| Formula | Case | Method | Remark | Result |
|---|---|---|---|---|
| adsorbate-free IrO2(110) | etch step HBr(g) → Br (on 1 Ir) + H (on 1 O) (HBr splitting its H-Br bond, starting over Ir and O), surface area of 1.20 nm² per cell | r2SCAN+rVV10 | not checked against measurements; no saddle was found | forward activation energy, relative to the initial state (IS) 0.00 eV |
| anatase TiO2 | H in an interstitial position paired with H in an interstitial position (H(i)–H(i)), charge +2, C2h symmetry, local vibrational mode: the 2nd highest of 4, shared by the defect's H and H | HSE06 at r2SCAN's lattice | - | harmonic vibrational wavenumber 3637 cm^-1 |
| one tungsten atom incorporated in delta-phase Ni2Si at the silicon lattice site 0.6 Å below the (100) surface terminated by nickel | cell edges b₀ < a₀ < c₀ | RPBE on rescaled rev-vdW-DF2 geometries | the same calculation in rev-vdW-DF2 missed its lab check on pure metals; reference state: metastable, as a structure with a displaced host atom lies lower | energy of segregation from the corresponding site 3.5 Å deep to this site (negative if favorable) -0.09 eV |
| [As(HPO4)(OH)2]⁻ in aqueous solution | trigonal pyramidal, singlet, ligand bound by 1 phosphoryl O, protonated at phosphoryl O; ligand, in any protonation state: phosphate | ωB97M-V/SMD//B3LYP-D4 with no outer waters | - | HOMO energy -10.176 eV; LUMO eigenvalue (state may have diffuse character) 1.068 eV; continuum-model energy of solvation -320.7 kJ/mol; μ about the COM 15.01 D |
| gas-phase dissociation MoCl4(NCMe)2⁻ → MoCl4(NCMe)⁻ + MeCN | NCMe: acetonitrile | ωB97M-V//ωB97X-D3(BJ) | not checked against measurements | E_diss at 0 K 0.62 eV |
| Cu(100), with half a layer of Cl in fourfold hollows (c(2×2)) | reaction H2 → H* + H* (on the surface's metal atoms), A = 1.01 nm² per cell | RPBE//r2SCAN+rVV10 | not checked against measurements | ΔE, separated reactants → adsorbed products, annealed surface 0.64 eV |
| HI/β-Mo2N(001) (mixed Mo/N termination) | - | RPBE//rev-vdW-DF2 | the same calculation in rev-vdW-DF2 missed its lab check on binding energies | ΔG_ads (harmonic approximation, 200 °C, 10 Pa) 0.90 eV; ΔG_ads (harmonic approximation, 300 °C, 10 Pa) 1.12 eV; ΔG_ads (harmonic approximation, 400 °C, 10 Pa) 1.33 eV |
| MoO2Br2···Si(NH2)4 precursor complex en route to MoO(NHSi(NH2)3)(OH)Br2 in the gas phase | singlet; second reactant: a molecular model of an amino group; surface modeled: silicon nitride | ωB97M-V//ωB97X-D3(BJ) | not checked against measurements | relative enthalpy at 298 K (vs. separated reactants) -110.2 kJ/mol |